First-principles data

When ordered ZnS0.5Se0.5 [P3m1] (+3% uniaxial deformation along [11-20]) is calculated with PBEsol+D3(BJ), the strain energy Es is 3.852 meV per atom and the longitudinal stress in uniaxial tension (+) or compression (−) is 1.986 GPa.
We ran PET-OMat-S (machine-learned potential) on B2 NiAl (+0.8% (111) biaxial strain) and found that its strain energy Es is 1.663 meV per atom and its mean in-plane stress σ∥ (positive = tensile) is 2.748 GPa.
We ran MACE-MPA-0+D3(BJ) (machine-learned potential) on a sheet of W2Se3Te (+1% biaxial strain in its plane) and found that its strain energy Es is 2.841 meV per atom and its avg. in-plane σ2D (tension > 0) is 1.388 N/m.
When YAlN2 [P3m1] (-1.6% (0001) biaxial strain) is calculated with PET-OMAD-S (machine-learned potential), the strain energy Es is 4.302 meV per atom and the mean in-plane stress σ∥ (positive = tensile) is -3.208 GPa.
We ran MACE-MPA-0 (machine-learned potential) on CoNiGeSi [P21/m] (+2.25% uniaxial deformation along [001]) and found that its strain energy Es is 2.435 meV per atom and its longitudinal stress in uniaxial tension (+) or compression (−) is 2.852 GPa.
We ran DFT (PBEsol) on NdRh3C [Pm-3m] (+1.5% biaxial strain in the (001) plane, other dimensions held) and found that its strain energy Es is 9.010 meV per atom and its mean in-plane stress σ∥ (positive = tensile) is 6.536 GPa.
We ran MACE-MPA-0 (machine-learned potential) on a 2D form of VZrSe4 (biaxial strain ε∥ = +3.6%) and found that its strain energy Es is 17.54 meV per atom and its avg. in-plane σ2D (tension > 0) is 1.881 N/m.
When GeCrTe3 [R-3] (+2% (0001) biaxial strain) is calculated with SevenNet-l3i5+D3(BJ) (machine-learned potential), the strain energy Es is 4.784 meV per atom and the mean in-plane stress σ∥ (positive = tensile) is 1.376 GPa.
When Sr2HfTiO6 [I4/m] (+1.6% (110) biaxial strain) is calculated with DFT (PBEsol) (remark: doubtful), the strain energy Es is 7.237 meV per atom.
We ran PET-OMAD-S (machine-learned potential) on Y3TlZnP4 [P-43m] (+1.6% (001) biaxial strain) and found that its strain energy Es is 2.933 meV per atom and its mean in-plane stress σ∥ (positive = tensile) is 1.004 GPa.
We ran WC on BaPbN2C2S2Cl2 [Pm] (-0.8% uniaxial deformation along [010]) and found that its strain energy Es is 0.124 meV per atom and its longitudinal stress in uniaxial tension (+) or compression (−) is -0.228 GPa.
When YAg4In [F-43m] (-0.5% (001) biaxial strain) is calculated with DFT-LDA, the strain energy Es is 0.456 meV per atom and the mean in-plane stress σ∥ (positive = tensile) is -0.773 GPa.
When GaInAsSb [R3m] (+3% uniaxial deformation along [0001]) is calculated with SevenNet-0 (machine-learned potential), the strain energy Es is 4.567 meV per atom and the longitudinal stress in uniaxial tension (+) or compression (−) is 1.651 GPa.
When ordered Zr0.25Hf0.75O2 [C222] (-1% (010) biaxial strain) is calculated with DFT (PBEsol), the strain energy Es is 2.597 meV per atom and the mean in-plane stress σ∥ (positive = tensile) is -2.832 GPa.
When SrZrN2 [R-3m] (-2.4% biaxial (0001) strain at constant perpendicular cell length) is calculated with BLYP, the strain energy Es is 21.02 meV per atom and the mean in-plane stress σ∥ (positive = tensile) is -9.649 GPa.
When ordered CsCl0.5Br0.5 [P4/mmm] (+1.2% (001) biaxial strain) is calculated with PET-OMAD-S (machine-learned potential), the strain energy Es is 1.168 meV per atom and the mean in-plane stress σ∥ (positive = tensile) is 0.429 GPa.
We ran DFT (PBEsol) on Mg2LaTe3F [P-6m2] (+0.8% biaxial strain in the (0001) plane) and found that its strain energy Es is 1.222 meV per atom and its mean in-plane stress σ∥ (positive = tensile) is 1.040 GPa.
We ran DFT (PBEsol) on CuAu-ordered GaP0.5As0.5 (-2% (001) biaxial strain) and found that its strain energy Es is 7.382 meV per atom and its mean in-plane stress σ∥ (positive = tensile) is -2.738 GPa.
When a sheet of MoO2Br2 (+0.5% biaxial strain in its plane) is calculated with MACE-MPA-0 (machine-learned potential), the strain energy Es is 0.513 meV per atom and the avg. in-plane σ2D (tension > 0) is 0.519 N/m.
We ran PET-OMat-S (machine-learned potential) on cubic Ba2BiTaO6 (+1% uniaxial deformation along [001]) and found that its strain energy Es is 1.070 meV per atom and its longitudinal stress in uniaxial tension (+) or compression (−) is 2.055 GPa.
We ran PET-OMAD-S+D3(BJ) (machine-learned potential) on ordered Sn0.5Si0.5C [P63mc] (-0.8% (0001) biaxial strain) and found that its strain energy Es is 1.996 meV per atom and its mean in-plane stress σ∥ (positive = tensile) is -3.159 GPa.
When ordered Ge2.5Si0.5N4 [F-43m] (-1% (001) biaxial strain) is calculated with PET-OMat-S (machine-learned potential), the strain energy Es is 2.640 meV per atom and the mean in-plane stress σ∥ (positive = tensile) is -4.302 GPa.
When HfPtSi [F-43m] (+2% (110) biaxial strain) is calculated with PET-MAD-S 1.6 (machine-learned potential), the strain energy Es is 12.38 meV per atom and the mean in-plane stress σ∥ (positive = tensile) is 5.143 GPa.
We ran PET-OMat-S (machine-learned potential) on ferroelectric LiTaO3 [R3c] (+2.4% biaxial strain in the (0001) plane) and found that its strain energy Es is 7.706 meV per atom and its mean in-plane stress σ∥ (positive = tensile) is 4.590 GPa.
When Cu4In3AlO8 [P2/m] (+0.5% uniaxial deformation along [001]) is calculated with DFT (r2SCAN), the strain energy Es is 0.188 meV per atom and the longitudinal stress in uniaxial tension (+) or compression (−) is 1.251 GPa.
We ran PET-OMat-S (machine-learned potential) on ZrTi5N6 [C2/m] (-3% biaxial strain in the (001) plane) and found that its strain energy Es is 33.31 meV per atom and its mean in-plane stress σ∥ (positive = tensile) is -18.84 GPa.
We ran rev-vdW-DF2 on Fe2CoNi [P4/mmm] (-0.75% uniaxial strain along [100]) (remark: doubtful: it includes the strain energy of another functional's geometry) and found that its strain energy Es is 0.572 meV per atom.
When W3AlMo2N6 [Cm] (shear strain of +2.25% between the [001] and [010] directions) is calculated with PET-MAD-S 1.6 (machine-learned potential), the strain energy Es is 2.986 meV per atom and the shear stress component is 4.301 GPa.
When LaTaO4 [Cmc21] (+3.6% biaxial strain in the (001) plane) is calculated with DFT (PBEsol), the strain energy Es is 23.89 meV per atom and the mean in-plane stress σ∥ (positive = tensile) is 7.982 GPa.
When CaPd5 [P6/mmm] (+0.8% (0001) biaxial strain) is calculated with SevenNet-0 (machine-learned potential), the strain energy Es is 1.144 meV per atom and the mean in-plane stress σ∥ (positive = tensile) is 1.221 GPa.
We ran PET-OMAD-S (machine-learned potential) on Cd3S2Se [P3m1] (+0.75% (0001) biaxial strain) and found that its strain energy Es is 0.868 meV per atom and its mean in-plane stress σ∥ (positive = tensile) is 0.702 GPa.
When ordered InSb0.25P0.75 [P-43m] (+1.5% (001) biaxial strain) is calculated with DFT (r2SCAN), the strain energy Es is 3.107 meV per atom and the mean in-plane stress σ∥ (positive = tensile) is 1.195 GPa.